Calculated properties

formula  symmetry  case  theory  remark  result
magnesium on the indium site with added hydrogen near the interface of a-HfO2 on a-In2O3  -  3.0 Å into the amorphous In2O3 from interface 1  hybrid DFT (HSE06)  one site in one model; the glass itself may hold the carrier; its depth differs with its charge; this method missed its lab check  transition level above valence band of amorphous In2O3 (+2/0) 1.35 eV
the gas-phase reaction Rh(EtCp)(CO)2 → Rh(CO)2 + EtCp  -  -  a collision-limit estimate on PBE0-D3(BJ) with Lindemann falloff  not checked against measurements  log10 of an upper bound on the rate constant in s⁻¹ (300 °C, in 100 Pa of N2) -11.9
Pt (platinum)  Fm-3m  self-supporting film (orientation (111), thickness 0.23 nm), 1 atomic layer, 300 K, current along [1-21]  r2SCAN on rescaled PBEsol geometries  not checked against measurements  ballistic conductance per width 7.57 G₀/nm; ballistic conductance per cross-sectional area 2.58 ×10¹⁵ S/m²; ratio to the bulk's ballistic conductance per area 1.25; ratio to the bulk's conductivity (at the same constant relaxation time) 1.93
H-terminated 4H-SiC(0001) with bilayer steps  -  reaction H* + H* → H2(g) (recombinative desorption) at an atom of a step's edge and the lower terrace's nearest (C-H and Si-H), 2.62 nm² cell  transition-state theory on RPBE//r2SCAN+rVV10  r2SCAN+rVV10 missed its lab check on barriers  log10 of the rate constant of crossing the barrier in s⁻¹ (1100 °C) 1.8; log10 of the rate constant of crossing the barrier in s⁻¹ (1350 °C) 3.8; log10 of the rate constant of crossing the barrier in s⁻¹ (1600 °C) 5.4
AsH3/Cu2O(111), clean surface  -  coverage 0.81 per nm², intact  RPBE-D3//r2SCAN+rVV10  not checked against measurements; distant slab atoms move, so it may depend on the cell's size; the surface is metastable, as it has a lower form  adsorption energy (negative if bound) -1.31 eV
W_4 cluster on monolayer WSe2  -  lowest heaped or upright form  r2SCAN+rVV10  -  shortest W-W distance within the cluster 2.28 Å; shortest distance to a surface Se atom 2.43 Å; net Bader charge on the cluster 1.11 e; net Hirshfeld spin moment on the cluster 0.0 μB; adhesion energy against the free cluster frozen in this shape (positive if bound) 3.96 eV
HF-mediated Si–O bond scission in the SiO2 model cluster Si(OSiH3)F2-OSiH3 in water  -  2 further explicit waters, etchant at 1 mol/L, associative path  r2SCAN-D4/SMD//B3LYP-D4  this method missed its lab check  Gibbs energy of the reactant complex relative to the separated reactants (25 °C) 21.9 kJ/mol; Gibbs energy of the first transition state relative to the separated reactants (Si-F forms and H transfer, 25 °C) 33.2 kJ/mol; Gibbs energy of the first intermediate relative to the separated reactants (adduct, 25 °C) 26.8 kJ/mol; Gibbs energy of the second intermediate relative to the separated reactants (adduct, 25 °C) 28.3 kJ/mol; Gibbs energy of the product complex relative to the separated reactants (25 °C) 34.3 kJ/mol
gas-phase reaction SeHEt → SeH + Et  -  -  CCSD(T)//PBE0-D3(BJ)  -  bond dissociation enthalpy at 298 K 261.8 kJ/mol
TaN (tantalum nitride)  Fm-3m  in tension along [100], other stresses relaxed  DFT-PBEsol  in r2SCAN the structure is unstable, or nearly so, even before it's strained  true tensile stress (at 15% tensile strain) 28.0 GPa
SiOCH, modeled as methylated amorphous SiO2 with 2.8 Si-CH3 and 1.4 OH per nm²  -  tricarbonyl(trimethylenemethane)ruthenium adsorbed on a full inhibitor layer of butanoic acid (bound by nPrCOOH + OH* → C4H7O2* + H2O; 0.7 per nm²), 1.45 nm² cell, gas at 10 Pa  transition-state theory on rev-vdW-DF2//r2SCAN+rVV10  not checked against measurements; one patch of a glass that a learned potential made; the slab may have a lower form; with estimated vibrations  log10 of the equilibrium fractional coverage by the intact molecule, ignoring reactions (250 °C) -9.9
gaseous W(OMe)4  -  name: tetramethoxotungsten  ωB97M-V//ωB97X-D3(BJ)  -  W 5d share of the extra electron's orbital in the relaxed anion 80 %; O 2p share of the extra electron's orbital in the relaxed anion 10 %; root-mean-square radius of the extra electron's orbital in the relaxed anion 1.4 Å
amorphous In-Ga-Zn oxide (In:Ga:Zn = 5:1:3)  -  Zn atom (bonded to 4 O; to 5 O without the defect; 2.26 Å from the defect) at an O vacancy holding two H (charge +2; as one H on metal and a hydroxyl; the missing O was bonded to 2 In and 1 Zn; nearest metals In at 2.0 Å, In at 2.1 Å, Zn at 2.3 Å, In at 3.2 Å and Zn at 3.3 Å)  HSE06 on r2SCAN geometries  such values missed their lab check; a learned potential made the glass  quadrupole coupling C_Q of ⁶⁷Zn -28.2 MHz
a-SiCN:H with 39 at.% H (modeled as Si36N22C28H54)  -  reaction Si-CH3 + HF → Si-F + CH4 of one molecule with one Si-CH3 bond, at one 1.87 Å bond picked as typical, with the attacked Si bonded to 1 H and 3 C, and the leaving C to 3 H and 1 Si at angles of 105°, 113° and 114° to the bond, before the molecule comes  r2SCAN+rVV10  the glass is a bond-switching model  Bader charge of the attacked Si 2.74 e; Bader charge of the leaving C -0.72 e
polar orthorhombic (Pca21) HfO2 with Y on 12.5% of the cation sites and F on 6.25% of the anion sites  -  stress-free, one quasi-random Hf28Y4O60F4 cell, single domain, axis 1 the long one and 3 along the polarization as counted from fluorite  r2SCAN+rVV10  not checked against measurements  elastic constant C44 88 GPa; elastic constant C55 90 GPa; elastic constant C66 125 GPa
bare copper(111)  -  reaction [C5H7O2]* + AlMe2(OiPr) → Me* + [C5H7O2]AlMe(OiPr)* (AlMe2(OiPr) = isopropoxodimethylaluminium) at a full inhibitor layer of acetylacetone (enol) (bound by Hacac → C5H7O2* + ½ H2; 2.7 per nm²), 1.48 nm² cell, gas at 10 Pa  transition-state theory on r2SCAN+rVV10  not checked against measurements; a product has no bond to the surface, and might desorb; from a constrained structure, not a true saddle; with estimated vibrations  log10 of the net rate per site in s⁻¹, ignoring competing reactions (150 °C) 4.4; log10 of the net rate per site in s⁻¹, ignoring competing reactions (250 °C) 4.3; log10 of the net rate per site in s⁻¹, ignoring competing reactions (350 °C) 4.2
antipolar o-ZrO2 (Pbca) with 6.25% Gd cation substitution compensated by 1.56% vacancies on the O sublattice  -  stress-free, one quasi-random Zr30Gd2O63 cell  DFT-PBEsol  not checked against measurements  shortest edge of the pseudocubic cell 5.042 Å; middle edge of the pseudocubic cell 5.103 Å; longest edge of the pseudocubic cell 5.263 Å
hydrogen interstitial (H_i) in a-In-Ga-Zn-O with In:Ga:Zn = 1:4:1  -  mean over sites, Fermi level at the conduction band minimum, against ½H2  HISS  a learned potential made the glass; not checked against measurements; some of its traps are shallow in r2SCAN, and may ionise in a larger cell  formation energy (charge -1) 0.07 eV
NiSi(010) (bare, space group Pnma, shortest axis b)  -  MoCl5 adsorbed on a full inhibitor layer of aniline (bound by aniline → C6H6N* + H*; 2.7 per nm²), 1.13 nm² cell  transition-state theory on r2SCAN+rVV10  not checked against measurements; the slab has a lower form; with estimated vibrations  Arrhenius activation energy of molecular desorption (400 °C) 2.52 eV; log10 of the prefactor of molecular desorption in s⁻¹ (400 °C) 17.5; log10 of the rate constant of molecular desorption in s⁻¹ (250 °C) -6.8; log10 of the rate constant of molecular desorption in s⁻¹ (400 °C) -1.3; log10 of the rate constant of molecular desorption in s⁻¹ (550 °C) 2.1
gas-phase reaction CoCp(cod) → Co(cod) + Cp  -  cod: 1,5-cyclooctadiene  PBE0-D3(BJ)  -  shortest Co-C distance to the leaving ligand in the reactant 2.056 Å; longest Co-C distance to the leaving ligand in the reactant 2.100 Å; total Wiberg-Mayer bond order to the leaving ligand 1.14; Bader charge on the leaving ligand in the reactant -0.32 e; electronic dissociation energy to unrelaxed fragments 421 kJ/mol
aqueous oxidation of the Si-Si bond of Si(OH)3-SiH3 (a cluster model of silicon) by H2O2 with F⁻  -  3 further explicit waters, etchant at 1 mol/L, its parts already together, multistep oxidation  LC-ωPBE-D3(BJ)/SMD//B3LYP-D4  this method missed its lab check  Gibbs energy barrier at 25 °C (largest rise from the reactants or any minimum reached first) 103.8 kJ/mol; log10 of the Eyring rate per bond in s⁻¹ (25 °C, 1 mol/L of preassociated etchant) -5.4
SiO2 on 4H-SiC(11-20)  -  C atom (bonded to 4 Si at 1.85 to 1.92 Å; 3.1 Å from the defect's centre; 5.3 Å into the 4H-SiC from the interface) at a C vacancy (charge +2; 3.8 Å into the 4H-SiC from the interface) in a stack  r2SCAN ΔSCF on HSE06 geometries  atoms' shifts narrowly missed their lab check; one small model of the interface  core-level C 1s binding-energy shift (relative to the same atom without the defect) 1.00 eV
amorphous InGaZnO4 with a low mass density of 4.75 g cm⁻³  -  Zn atom (neighbours O at 1.94, 1.95, 1.95 and 2.01 Å; nearest metal In at 2.95 Å), defect-free, quenched sample 7  DFT (r2SCAN)  not checked against measurements; a learned potential made the glass  initial-state Zn 1s binding-energy shift (relative to its element's mean in the defect-free film) -0.53 eV
(0001) generalized stacking fault at a displacement of ½ × 1/3[1-100] in random hcp Ti0.917Al0.083  -  without segregation  DFT (r2SCAN)  not checked against measurements; a lower, probably false magnetic state was set aside  generalized stacking fault energy 339 mJ/m²
reaction NbCp2* → Nb(cyclo[CCHCHCHCH])(Cp)* + H* on Si-terminated NbSi2(10-12)  -  -  harmonic transition-state theory on r2SCAN+rVV10//rev-vdW-DF2  the same calculation in rev-vdW-DF2 missed its lab check on barriers  log10 of the forward rate constant in s⁻¹ (200 °C) 10.0; log10 of the forward rate constant in s⁻¹ (300 °C) 10.6; log10 of the forward rate constant in s⁻¹ (400 °C) 11.1; log10 of the backward rate constant in s⁻¹ (300 °C, per site at unit coverages) 3.5
hydroxylated α-Al2O3(0001), with 15.3 bridging OH per nm²  -  reaction O-H* + HfI4 → O-HfI3* + HI (first ligand exchange), 1.37 nm² cell  r2SCAN+rVV10  -  zero-point correction to the transition-state energy (relative to the separated reactants) -0.20 eV; zero-point correction to the reaction energy (from the separated reactants to the separated products) -0.18 eV
elementary step Mo(CH3C(CH2)(CH3)N)_ad → Mo_ad + CH3C(CH2)(CH3)N_ad on silicon-terminated Mo3Si(110)  -  -  harmonic transition-state theory on optB88-vdW//rev-vdW-DF2  the same calculation in rev-vdW-DF2 missed its lab check on barriers; the saddle has no imaginary mode on a rigid slab; an earlier saddle may be higher  log10 of the forward rate constant in s⁻¹ (200 °C) 5.0; log10 of the forward rate constant in s⁻¹ (300 °C) 6.4; log10 of the forward rate constant in s⁻¹ (400 °C) 7.4; log10 of the backward rate constant in s⁻¹ (300 °C, per site at unit coverages) 7.1
La in place of Zr paired with a vacancy of O at the 180° domain wall on (100) in polar orthorhombic (Pca21) ZrO2  -  with the tetragonal pattern kept and the polar layers in register, charge +1, defect at (0, 0, 0) and (0.25, -0.25, 0.25) of the non-polar parent's cell, 3-fold O site, one defect per 51 Å² of wall  r2SCAN+rVV10  not checked against measurements; the defect changes its form as the wall passes; the defect's form is only metastable; uncorrected for its images' field, which can attract the wall  size of its energy difference between the two domains 0.466 eV
(001)-oriented SrTiO3/SrSnO3 perovskite superlattice  -  1 and 1 cation planes in turn, stress-free  r2SCAN+rVV10  not checked against measurements  energy relative to 0.5 perovskite SrTiO3 + 0.5 perovskite SrSnO3 27.9 meV per formula unit
surface reaction Al(CH3)3* + TiCl4* ⟶ Al(CH3)3Cl* + TiCl3* on the Al-terminated Al3Ti(110) slab  -  -  r2SCAN+rVV10//rev-vdW-DF2  this method puts whole depositions too far uphill; may include the slab's own magnetism  reaction energy (each species adsorbed separately) 0.68 eV
reaction Rh(cyclo[CH2CH2CHCHCH2CHCHCH])(acac)* → Rh(acac)* + cyclo[CH2CH2CHCHCH2CHCHCH]* on Rh(211)  -  acac: acetylacetonate  harmonic transition-state theory on optB88-vdW//rev-vdW-DF2  the same calculation in rev-vdW-DF2 missed its lab check on barriers  log10 of the forward rate constant in s⁻¹ (200 °C) 7.3; log10 of the forward rate constant in s⁻¹ (300 °C) 8.2; log10 of the forward rate constant in s⁻¹ (400 °C) 8.9; log10 of the backward rate constant in s⁻¹ (300 °C, per site at unit coverages) 7.2
O-O dimer formed by self-trapped holes (peroxide, defect charge +2) in a-Ga2O3  -  on atoms within a few Å of an O site at the top of the valence band, originally bonded to Ga at 1.87 Å, Ga at 1.98 Å, Ga at 2.07 Å  hybrid DFT (HSE06)  a learned potential made the glass; not checked against measurements, and a related check on crystals missed; one site in one model  transition level below conduction band (+2/0) 2.20 eV; transition level above valence band (+2/0) 1.24 eV
Ga dangling bond (backed by three N) with added F near the interface of Al2SiO5 on GaN(0001)  -  0.8 Å into the GaN from interface 1, the Ga face, (0001), of GaN against Al2SiO5  HISS  one site in one model; shallow levels aren't counted; a lower structure may be missing; the passivant also bonds to other atoms  stable charge across the gap of GaN 0.00 e